{"compound": "β-Si₃N₄(0001) (Cl: 6.0 nm⁻², NH: 6.0 nm⁻²)", "system": "etch step (*N)SiCl3 + HCl(g) + H2O(g) → *NH + H2O(g) + SiCl4(g) (HCl breaking the last Si-N back bond, with H2O as the proton's relay; once the site has reacted with 2 HCl), 1.50 nm² cell", "method": "r²SCAN+rVV10", "remark": "includes the strain of a crowded layer; one edge is a state of the slab's back", "slab valence band maximum (VBM) including surface states, relative to vacuum, before reaction [eV]": -6.51, "vacuum-referenced lowest unoccupied eigenvalue of the slab prior to the step [eV]": -1.90, "highest occupied orbital energy ε_HOMO of the slab relative to E_vac (post-step, any volatile product removed) [eV]": -6.28, "position of the slab's lowest empty electronic level after the step and loss of any gaseous product (vacuum level set to zero) [eV]": -1.66}
{"compound": "metathesis reaction GeH(CH₂CH₃)₃ + Zn(C₂H₅)₂ → Ge(CH₂CH₃)₄ + ZnH(C₂H₅) in the gas phase", "method": "PBE0-D3(BJ)//ωB97X-D3(BJ)", "remark": "not checked against measurements", "reaction enthalpy ΔH_r (298 K) [kJ mol⁻¹]": -16.0}
{"compound": "zinc-blende GaP", "space_group": "F-43m, no. 216", "system": "cobalt atom occupying a gallium lattice site, net spin 2 μB at charge 0 and 3 μB at charge -1", "method": "HSE06 hybrid DFT", "remark": "depends on the cell's size; such barriers missed their lab check, and real ones can be far lower", "hole capture barrier from Marcus theory (initial charge state -1) [eV]": 0.05}
{"compound": "amorphous Ga-Zn oxide (Ga:Zn = 1:5)", "system": "Zn atom (bonded to 5 O; to 4 O without the defect; 2.31 Å from the defect) at interstitial H (charge -1; as a hydroxyl; nearest metals Zn at 2.3 Å, Zn at 2.3 Å, Ga at 2.4 Å, Zn at 2.4 Å and Zn at 2.6 Å)", "method": "HSE06 on r²SCAN geometries", "remark": "such values missed their lab check; a learned potential made the glass; it may ionize in a larger cell; metals trap two of the electrons, and in HSE06 such forms are almost never as stable as charge +1", "electric quadrupole interaction constant C_Q(⁶⁷Zn) [MHz]": -20.8}
{"compound": "amorphous multicomponent oxide with In, Ga and Zn cations in a mole ratio of 10:1:1", "system": "random atom, defect-free", "method": "r²SCAN ΔSCF", "remark": "not checked against measurements; a learned potential made the glass", "mean Ga 2p core-level binding-energy shift over 14 sites (relative to the Ga mean in the defect-free film) [eV]": 0.02, "shift in Ga 2p core-electron binding energy (ΔCEBE) from the Ga average of the film without defects, minimum of 14 sites [eV]": -0.33, "highest Ga 2p core-level shift among 14 sites, relative to the mean Ga 2p binding energy of the defect-free film [eV]": 0.45, "intersite spread in the chemical shift of the Ga 2p photoelectron binding energy (1σ, 14 sites) [eV]": 0.20, "mean Ga 2p core-level binding-energy shift over the 9 sites bonded to 4 O (relative to the Ga mean in the defect-free film) [eV]": 0.03, "mean Ga 2p core-level binding-energy shift over the 5 sites bonded to 5 O (relative to the Ga mean in the defect-free film) [eV]": 0.00}
{"compound": "CoSi", "space_group": "P2₁3, no. 198", "system": "freestanding 1.1-nm-thick (100)-oriented thin film, 20 atomic layers, both faces Co/Si-terminated and cut 0.87 Å above the next Co/Si layer, with 5.2 N atoms/nm² adsorbed in an ordered layer on the top face", "method": "r2SCAN meta-GGA", "remark": "magnetic here, unlike the bulk, perhaps spuriously; functionals differ widely on its moments; the adsorbed layer is unstable against desorbing as molecules", "largest atomic moment, m_max [μB]": 0.84, "minimum local magnetic moment (negative if antiparallel to the largest) [μB]": -0.22, "net total of the atom-resolved magnetic moments (21-atom cell) [μB]": 2.63}
{"compound": "clean rhodium (111) surface", "system": "ordered monolayer of the sulfonic acid C8H18O3S (R-SO3H → RSO3* + ½ H2, R = octyl), 4.02 molecules per nm², 1 per cell", "method": "rev-vdW-DF2", "remark": "this kind of calculation missed its lab check; such tilts were far too large", "polar angle of the tail axis measured from the substrate normal [degrees]": 44}
{"compound": "cleavage of the Si-N bond in Si(NHSiH₃)(NH₂)₂-NH₂ (Si3N4 cluster model) by aqueous HF in the presence of HCl", "system": "3 further explicit waters, etchant at 1 mol/L, its parts already together, associative path", "method": "r²SCAN-D4/SMD//B3LYP-D4", "remark": "this method missed its lab check; ωB97M-V's Si-N barriers are far below those from measured etch rates", "overall free-energy barrier ΔG‡ (25 °C, largest climb from the reactants or any earlier minimum) [kJ mol⁻¹]": 31.9, "base-10 logarithm of the per-bond Eyring rate in s⁻¹ at 25 °C and a pre-associated etchant concentration of 1 mol L⁻¹": 7.2}
{"compound": "a-In-Ga-O (cation ratio In:Ga = 2:1)", "system": "O atom (bonded to 1 In and 2 Ga; 2.58 Å from the defect) at interstitial H (charge -1; as H on metal; nearest metals In at 1.7 Å, Ga at 2.6 Å, In at 2.8 Å, In at 3.0 Å and In at 3.4 Å)", "method": "r2SCAN meta-GGA", "remark": "such values missed their lab check; a learned potential made the glass; usually not the lowest form at this charge; includes a lasting rearrangement of the glass", "NQCC C_Q for ¹⁷O [MHz]": 5.69, "asymmetry parameter η of the electric field gradient tensor": 0.54}
{"compound": "hydrogenated silicon-rich silicon nitride (SRN, a-SiN:H, H atomic fraction 13%) represented by Si₅₂N₅₆H₁₆", "system": "reaction Si-Si + H2 → Si-H + H-Si of one molecule with one Si-Si bond, at one 2.26 Å bond picked for a low transition state, with the attacked Si bonded to 3 N and 1 Si, and the leaving Si to 3 N and 1 Si at angles of 96°, 109° and 122° to the bond", "method": "r²SCAN on r²SCAN+rVV10 geometries", "remark": "barely checked against measurements; the glass is a bond-switching model; probably about 0.2 eV too low, to judge by coupled cluster on molecules; a higher saddle may lie on the way", "transition-state energy relative to the gas-phase molecule and pristine glass [eV]": 1.94, "energy barrier relative to the most stable pre-reaction complex at the bond [eV]": 1.98}
{"compound": "the gas-phase ligand exchange Ir(cod)Cp + AlCl3 → Ir(cod)Cl + AlCpCl2", "system": "cod: 1,5-cyclooctadiene", "method": "collision-limit rate theory on ωB97M-V//ωB97X-D3(BJ)", "remark": "not checked against measurements; no saddle was found, and the real rate may be far lower; one step's saddle wasn't found in DFT", "log₁₀ of an upper limit to the reaction efficiency per collision at 100 °C in the high-pressure limit": -20.8, "log₁₀ of an upper limit to the reaction efficiency per collision at 200 °C in the high-pressure limit": -16.0, "log₁₀ of an upper limit to the reaction efficiency per collision at 300 °C in the high-pressure limit": -12.9, "log₁₀ of an upper limit to the reaction efficiency per collision at 400 °C in the high-pressure limit": -10.8}
{"compound": "amorphous multicomponent oxide with In, Ga and Zn cations in a mole ratio of 1:1:2", "system": "O atom (bonded to 2 In and 2 Zn; 3.03 Å from the defect) at an O vacancy (charge +2; the missing O was bonded to 2 In and 2 Zn; nearest metals Zn at 1.8 Å, In at 2.3 Å, In at 2.3 Å, Zn at 2.8 Å and Ga at 3.3 Å)", "method": "HSE06 on r²SCAN geometries", "remark": "such values missed their lab check; a learned potential made the glass", "NQCC C_Q for ¹⁷O [MHz]": -2.76}
{"compound": "pristine am-Al₂O₃ surface", "system": "surface Al atom (bonded to 3 O, and to Cl of the adsorbate; 0.2 Å below the adsorbate-free surface's top heavy atom) beside intact adsorbed SiMe3Cl, coverage 0.90 per nm²", "method": "r²SCAN ΔSCF on r²SCAN+rVV10 geometries", "remark": "its lab check passed, but had no case like this; one small patch, and a learned potential made the glass; at best metastable, as a reacted form is lower", "XPS chemical shift of Al 2p3/2 from the substrate component [eV]": -0.41, "initial-state contribution to the Al 2p3/2 core-level shift relative to the substrate peak [eV]": -0.62, "relaxation contribution to the Al 2p3/2 chemical shift with respect to the substrate peak [eV]": 0.21}
{"compound": "a bilayer of H-WSTe (S-W-Te from the bottom) in AbA CaC stacking", "system": "sites lettered from the bottom, anions in capitals", "method": "DFT-LDA", "remark": "not checked against measurements; rough, as the gap is nearly or fully closed", "stacking energy relative to AbA BcB [meV per unit cell]": 22.33, "distance from the top atomic plane of the lower layer to the bottom atomic plane of the upper layer [Å]": 3.209, "electrostatic potential jump from the vacuum below to the vacuum above [mV]": 2565.6, "interlayer shear mode (SM) frequency for rigid layers [cm-1]": 13.5, "ω_LBM (rigid layers) [cm-1]": 25.5}
{"compound": "I loss from SiI₃OCH₃* to give SiI₂OCH₃* and I* on the Si-terminated (10-12) facet of NbSi₂ already carrying 11.7 O adatoms per nm²", "system": "1.53 nm² cell", "method": "optB88-vdW//rev-vdW-DF2", "remark": "the same calculation in rev-vdW-DF2 missed its lab check on clean surfaces' barriers; the layer has a lower arrangement that the search missed; the surface itself rearranges; the layer rearranges into a higher form than its reference, and a lower one may exist; may include a further rebuilding of the surface; it binds differently on the clean surface", "difference in gas-referenced transition-state energy between the covered and clean surfaces (covered − clean) [eV]": 0.27}
{"compound": "single Ti adatom on bare CoSi2(111), ending in a Si-Co-Si trilayer", "method": "r²SCAN+rVV10", "remark": "this method missed its lab check on metal adatoms", "E_b of the adatom relative to the free atom (negative = bound) [eV]": -6.476}
{"compound": "substitutional S on an Mo site at the coincidence interface between tetragonal MoSi₂(110) and Ru(0001)", "system": "one solute atom per 1.24 nm², matched at 7:19 surface cells, rotated by 4.2°, Ru strained by 1.6% and 1.3%", "method": "DFT (PBEsol)", "remark": "the same calculation in r2SCAN missed its lab check; an idealized interface, with no sites tried inside the Ru; the conductor would break within itself first", "Rice-Wang ΔW_sep per solute, solute retained on the cleaved Ru surface (< 0 embrittling) [eV]": -3.60}
{"compound": "TiC", "space_group": "Fm-3m", "system": "He migration by the interstitial mechanism, at rest He takes a site of C and pushes that atom out, at the highest saddle for diffusion in three dimensions, He next to 2 Ti and 2 C", "method": "r2SCAN meta-GGA", "net Bader charge of helium [e]": -0.10, "He Bader volume [Å3]": 3.2}
{"compound": "Pd_Ta in ε-TaN(10-11) (N termination, site depth 0.6 Å)", "method": "BEEF-vdW on rescaled rev-vdW-DF2 geometries", "remark": "the same calculation in rev-vdW-DF2 missed its lab check on pure metals; reference state: metastable, as a structure with a displaced host atom lies over 1 eV lower", "ΔE_seg (this site minus the equivalent site at 3.7 Å depth) [eV]": -3.58}
{"compound": "adsorbate-free Si₀.₂₅Ge₀.₇₅(001)-2×1", "system": "band of the symmetric P-H stretch of PH2 bonded to Si (one mode per cell) at the reacting site after the step PH3(g) → PH2* + H* (at the two atoms of one dimer (bare Si and bare Si)), 2.5 nm² cell", "method": "DFT (PBEsol)", "remark": "not checked against measurements; the product may have lower forms", "IR intensity per cell from the dynamic dipole normal to the surface [km/mol]": 1.9}
{"compound": "ordered Hf₀.₅Zr₀.₅O₂", "space_group": "Pc, no. 7", "system": "tantalum atom occupying a hafnium lattice site neighboring a magnesium atom occupying a hafnium lattice site, polar orthorhombic phase, Hf and Zr in alternate (001) planes, charge -2, spin 1/2, about C1 symmetry, nucleus: O with 1 Ta at 2.01 Å and 2 Zr at 2.07 to 2.15 Å, 2.01 Å from the atom with the most spin", "method": "r²SCAN on HSE06 geometries", "remark": "the sign means little, as η is near 1", "¹⁷O quadrupolar coupling constant C_Q [MHz]": 1.18}
{"compound": "titanium silicate model compound Si(OH)₃-OTi(OH)₃ undergoing Si–O rupture through acidic hydrolysis with H₃O⁺ in aqueous medium", "system": "3 further explicit waters, etchant at 1 mol/L, associative path", "method": "ωB97M-V/C-PCM//B3LYP-D4", "remark": "this method missed its lab check; the change with temperature is unreliable; the metal has fewer neighbors than in many solids, so may react far more easily than its film; the metal may hold too few waters; forms with a further bridge, which can be much lower, were left out", "log10(k_Eyring/s⁻¹) per bond at 80 °C with 1 mol/L etchant": 4.7, "log10(k_Eyring/s⁻¹) per bond at 160 °C with 1 mol/L etchant": 4.3}
{"compound": "Ti₂N", "space_group": "P4₂/mnm, no. 136", "system": "anti-rutile-type structure, in tension along [100], other stresses relaxed", "method": "RPBE", "Cauchy stress at 15% tensile strain [GPa]": 21.1, "Cauchy stress at 17.5% tensile strain [GPa]": 22.8, "Cauchy stress at 20% tensile strain [GPa]": 23.9, "Cauchy stress at 22.5% tensile strain [GPa]": 24.6, "Cauchy stress at 25% tensile strain [GPa]": 25.0, "Cauchy stress at 27.5% tensile strain [GPa]": 25.3}
{"compound": "reaction Ir(cod)(Cp)* + O* → Ir(cod)* + cyclo[CH(O)CHCHCHCH]* on Ir(211)", "system": "cod: 1,5-cyclooctadiene", "method": "harmonic transition-state theory on r²SCAN+rVV10//rev-vdW-DF2", "remark": "the same calculation in rev-vdW-DF2 missed its lab check on barriers; an adsorbate's ring lies on the surface, and has nearly left its metal; the saddle is only one stage's, and another may be higher; the barrier may be far too high, as the path may not begin at the reactant's lowest pose; DFT didn't follow the whole path", "log10(k_f/s⁻¹) at 200 °C, per site at unit coverages": -17.7, "log10(k_f/s⁻¹) at 300 °C, per site at unit coverages": -12.5, "log10(k_f/s⁻¹) at 400 °C, per site at unit coverages": -8.9}